Calculated properties

Crystal  Case  Functional  Remark  Result
gas-phase dissociative electron attachment e⁻ + InMeI2 → InMeI⁻ + I  -  B2GP-PLYP-D3(BJ)//ωB97X-D3(BJ)  not checked against measurements  0 K thermochemical threshold energy 0.64 eV
rock-salt MgO  B_Mg defect, q = -1, B relaxed off-site, no electron–phonon scattering, defect density 1e20 cm⁻³  PBEsol (partly with r2SCAN force constants) + T-matrix and Boltzmann transport  the same calculation in r2SCAN missed its lab check on dopants that give free carriers; the defect's scattering is probably a little low  lattice thermal conductivity at 300 K with defect scattering from force-constant changes only 36.1 W m⁻¹ K⁻¹